[DFT (PBEsol)] Fe2GaN [P21]: volume = 10 Å³/atom
[MACE-MPA-0+D3(BJ) (machine-learned potential)] GaAl3O6 [#6]: volume = 9 Å³/atom
[DFT (PBE)] LuY3O6 [#8]: volume = 13 Å³/atom
[MACE-MPA-0 (machine-learned potential)] Zn2ZrHf [#99]: volume = 19 Å³/atom
[PET-OMat-S (machine-learned potential)] Pt7PdSe8 [#6]: volume = 20 Å³/atom
[PET-OMat-S (machine-learned potential)] InAuTe2 [#160]: volume = 35 Å³/atom
[DFT-LDA] In2AsP [#156]: volume = 26 Å³/atom
[r2SCAN meta-GGA] Cs2Rb3KBr6 [Cmmm]: volume = 37 Å³/atom